## Rh3PdSi4 (R3)
DFT (r2SCAN) results
G-modulus: 81 GPa
E: 217 GPa

## La2ZnBi4 (P-4m2)
DFT (r2SCAN) results
G-modulus: 28 GPa
E: 72 GPa

## LaWRu4Ge3 (I4mm)
DFT (r2SCAN) results
G-modulus: 88.1 GPa
E: 226 GPa

## AgBiF4 (P4/mmm)
DFT (r2SCAN) results
G-modulus: 26 GPa
E: 71 GPa

## V2MnB2 (P4/mbm)
DFT (r2SCAN) results
G-modulus: 232 GPa
E: 552 GPa

## AgCuF6 (P312)
DFT (r2SCAN) results
G-modulus: 38 GPa
E: 96 GPa

## cubic RbCdF3 (Pm-3m)
DFT (r2SCAN) results
G-modulus: 26 GPa
E: 70 GPa
experiment: shear modulus = 25.7 GPa (perovskite (cubic), 298 K, Hill average from single-crystal constants, ultrasonic pulse)

## TmPt2Si2 (P4/nmm)
DFT-PBE results
G-modulus: 26.3 GPa
E: 75 GPa